First-principles data

Task: estimate the PBE result for Ta3N5 [Cmcm].
Answer: ρ_calc 9.79 g/cm³, formation energy with respect to competing phases -84 meV atom⁻¹ and E_coh 7.39 eV atom⁻¹
When it is measured, the density is 9.85 g/cm³.